DFT results

crystal & system & theory & remark & result \\
\hline
reaction SiHCl3(g) → 1/4 Si(s) + 3/4 SiCl4(g) + 1/2 H2(g) & - & rev-vdW-DF2 & not checked against measurements & ΔE$_{rxn}$ (electronic) -0.01 eV; free energy of reaction, ΔG$_{r}$, at 200 °C and a partial pressure of 1 bar for each gas -0.08 eV; free energy of reaction, ΔG$_{r}$, at 300 °C and a partial pressure of 1 bar for each gas -0.09 eV; free energy of reaction, ΔG$_{r}$, at 400 °C and a partial pressure of 1 bar for each gas -0.10 eV \\
Pca21-phase HfO$_{2}$ with Ta on 12.5% and vacancies on 3.12% of the cation sites, the vacancies compensating the dopant charge & no applied stress, random alloy modelled by one Hf$_{27}$Ta$_{4}$O$_{64}$ SQS, single-domain, axis convention: 1 the longest axis, 3 parallel to P on the fluorite-referenced branch & r2SCAN+rVV10 & not checked against measurements & piezoelectric coefficient e$_{33}$ -1.58 C/m2; piezoelectric coefficient e$_{31}$ -1.98 C/m2; piezoelectric coefficient e$_{32}$ -1.87 C/m2; piezoelectric coefficient e$_{15}$ -0.21 C/m2; piezoelectric coefficient e$_{24}$ 0.48 C/m2 \\
bare Ru(0001) & Se atom (bonded to 2 H, and to Ru of the surface) of intact adsorbed H2Se, coverage 0.99 per nm² & r2SCAN ΔSCF on r2SCAN+rVV10 geometries & not checked against measurements; at best metastable, as a reacted form is lower & selenium 3d5/2 core-electron binding energy shift (ΔCEBE) from Se bonded to 2 H in gaseous H$_{2}$Se, after addition of the work function of the surface without adsorbate -1.32 eV; initial-state contribution to ΔCEBE(Se 3d5/2) w.r.t. Se bonded to 2 H in an isolated H$_{2}$Se molecule, with the work function φ of the adsorbate-free slab added 2.10 eV; relaxation contribution to the Se 3d5/2 chemical shift relative to Se bonded to 2 H in the free H$_{2}$Se molecule, after addition of the adsorbate-free substrate's work function -3.42 eV \\
intermediate in the gas-phase formation of GaH(CH$_{3}$)$_{2}$ and AlH$_{2}$(CH$_{3}$) from Ga(CH$_{3}$)$_{3}$ and AlH$_{3}$ via ligand exchange & singlet state, after bond formation but before bond cleavage & r2SCAN-D4//ωB97X-D3(BJ) & not checked against measurements & 298 K enthalpy referenced to the isolated reactants -115.1 kJ mol⁻¹ \\